First-principles data

Compound	Symmetry	experimental value	Functional	Bulk modulus [GPa]
ScSiO<sub>2</sub>N	C2/m	-	DFT (r2SCAN)	180
hafnium aluminum carbide HfAl<sub>4</sub>C<sub>4</sub>	R-3m	-	DFT (r2SCAN)	188
Ba4AgHgSiSb	P4/mmm	-	r²SCAN+rVV10	33
aluminum iridium oxide Al<sub>2</sub>IrO<sub>6</sub>	P4<sub>2</sub>/mnm	-	DFT (r2SCAN)	244
WNi4	I4/m	-	DFT (r2SCAN)	263
perovskite calcium ferrate(IV)	Pnma	-	DFT (r2SCAN)	162
platinum vanadium oxide Pt<sub>2</sub>VO<sub>6</sub>	P4<sub>2</sub>/mnm	-	r²SCAN+U	265
LiPtO(AsO<sub>4</sub>)	P-1	-	DFT (r2SCAN)	84
nickel diphosphide	Pnnm	-	DFT (r2SCAN)	153
Hf<sub>2</sub>BTe MAX phase	-	-	r²SCAN+rVV10	133
lithium nickel oxide LiNi<sub>2</sub>O<sub>4</sub>	P4<sub>3</sub>32	-	r²SCAN+U	147
Ba4Ir6O19	I23	-	DFT (r2SCAN)	122
KGeSb	Pnma	-	r²SCAN+rVV10	14
intermetallic Co<sub>2</sub>Ni<sub>2</sub>Pt	I4/mmm	-	DFT (r2SCAN)	223
barium iron scandium oxide Ba<sub>2</sub>FeScO<sub>6</sub>	P6<sub>3</sub>mc	-	r²SCAN+U	107
magnesium cobalt rhodium oxide Mg<sub>2</sub>CoRhO<sub>6</sub>	R3	-	DFT (r2SCAN)	207
intermetallic Ir<sub>3</sub>Sn<sub>2</sub>Bi	P-62m	-	DFT (r2SCAN)	166
radium uranium oxide Ra<sub>2</sub>U<sub>2</sub>O<sub>7</sub>	Cmcm	-	r²SCAN+U	96
thallium lead oxide Tl<sub>2</sub>Pb<sub>2</sub>O<sub>3</sub>	P2<sub>1</sub>/c	-	DFT (r2SCAN)	23
CsTlNi2Cr3O12	P213	-	r²SCAN+U	55
Be2In2Al2SeS7	P1	-	r²SCAN+rVV10	53
Ge<sub>4</sub>SbPTe<sub>4</sub>	R3m	-	DFT (r2SCAN)	31
gallium orthoniobate	C2/m	-	DFT (r2SCAN)	188
aluminium antimonide	P-42<sub>1</sub>m	AlSb (F-43m): bulk modulus = 59.2 GPa	r²SCAN+rVV10	51
yttrium sesquisulfide	C2/m	-	DFT (r2SCAN)	53
Li<sub>5</sub>SrMgBi<sub>2</sub>Sb	R3m	-	r²SCAN+rVV10	33
titania(B)	-	TiO2 (rutile, P42/mnm): bulk modulus = 213.6 GPa (single crystal, 298 K, isothermal, ultrasonic)	DFT (r2SCAN)	199
Sc2SbAs	R-3m	-	r²SCAN+rVV10	83
sodium nickel vanadium oxide NaNiVO<sub>4</sub>	R-3	-	DFT (r2SCAN)	79
thallium lead fluoride TlPbF<sub>3</sub>	Pnma	-	r²SCAN+rVV10	44
K<sub>5</sub>MnZrNbO<sub>5</sub>F<sub>6</sub>	P-42<sub>1</sub>m	-	r²SCAN+rVV10	84
TiGeO<sub>4</sub>	Cmmm	-	r²SCAN+U	241